DFT results

1. amorphous Ga28Sb15Ge14Te43: r²SCAN with HSE06's shift (remark: a learned potential made the glass) refractive index at 1550 nm 4.288
2. a-Mg–Si–Ti–O–N (21.1 at.% Mg, 19.4 at.% Si, 2.6 at.% Ti, 40.4 at.% O and 16.5 at.% N): HSE06 (remark: a learned potential made the glass) calculated band gap Eg including band-tail states 4.000 eV
3. a-Sn11.7Zn11.3In9.6Mg9.2O58.2: r2SCAN (remark: a learned potential made the glass) static relative permittivity 14.517
4. amorphous Si29In14Te38Se19: r²SCAN+rVV10 (remark: a learned potential made the glass; this method failed its lab check; its conductivities tend to be low) Allen–Feldman thermal conductivity κAF at T = 600 K 0.133 W/m·K
5. amorphous Ti0.63Si0.24La0.13O1.94: r²SCAN+rVV10 (remark: a learned potential made the glass; this method failed its lab check; its conductivities tend to be low) Allen–Feldman thermal conductivity κAF at T = 100 K 0.427 W/m·K, Allen–Feldman thermal conductivity κAF at T = 150 K 0.612 W/m·K, Allen–Feldman thermal conductivity κAF at T = 200 K 0.747 W/m·K, Allen–Feldman thermal conductivity κAF at T = 250 K 0.845 W/m·K, Allen–Feldman thermal conductivity κAF at T = 400 K 1.01 W/m·K, Allen–Feldman thermal conductivity κAF at T = 500 K 1.06 W/m·K
6. a-Zr17.2Ta8.6Hf6.1O68.1: r²SCAN+rVV10 (remark: a learned potential made the glass) average BEC of Hf 5.13 e, average BEC of O -2.57 e, average BEC of Ta 6.09 e, average BEC of Zr 5.28 e
7. a-Si–B–O–N (23.7 at.% Si, 17.1 at.% B, 31.4 at.% O and 27.8 at.% N): r²SCAN+rVV10 (remark: a learned potential made the glass) harmonic heat capacity at 100 K 0.222 kJ/(kg K), harmonic heat capacity at 150 K 0.377 kJ/(kg K), harmonic heat capacity at 200 K 0.520 kJ/(kg K), harmonic heat capacity at 250 K 0.648 kJ/(kg K), harmonic heat capacity at room temperature 0.759 kJ/(kg K), harmonic heat capacity at 400 K 0.934 kJ/(kg K)
8. a-Si4N2O5, Ge_Si defect: HSE06 (remark: this method failed its lab check in oxides; a learned potential made the glass; HSE06 spreads holes too much in silica) standard deviation of the (0/-1) trap level above EV among sites 0.66 eV, standard deviation of the (-1/-2) trap level above EV among sites 0.77 eV, standard deviation of the (0/-2) trap level above EV among sites 0.62 eV